## Si vacancy near the SiO2/4H-SiC(0001) and (000-1) interfaces, C-coordinated site (CN = 4) in 4H-SiC, d = 3.8 Å from interface 2, (000-1) C face in contact with SiO2
DFT (r2SCAN) results
remark: one site in one model; the same calculation in HSE06 missed its lab check
transition level above valence band of 4H-SiC (-1/-2): 2.05 eV
transition level above valence band of 4H-SiC (-2/-3): 2.56 eV